Calculated properties

With transition-state theory on optB88-vdW//r2SCAN+rVV10, we obtain for the reaction [C4H10N]H* + HfCp(NMe2)3 → [C4H10N]Hf(C5H5)(NMe2)2* + HNMe2 (HfCp(NMe2)3 = (cyclopentadienyl)tris(dimethylamido)hafnium) at a full inhibitor layer of butylamine (bound by BuNH2 → C4H11N*; 1.7 per nm²), less one molecule per cell, on amorphous Si3N4 film surface with NH2 and NH site densities of 4.3 and 4.3 nm⁻², respectively (1.16 nm² cell, gas at 10 Pa) (remark: not checked against measurements; its edge-sharing tetrahedra may be unusually reactive; one patch of a glass that a learned potential made; the slab has a lower form; with estimated vibrations) an activation energy for reaction out of the adsorbed state from the Arrhenius equation at 250 °C of 0.70 eV, a log10 of the rate constant from the adsorbed state in s⁻¹ at 250 °C of 5.0, a log10 of the back-reaction rate constant in s⁻¹ at 250 °C of 12.8 and a log10 of the reactive sticking probability at 250 °C of -1.2.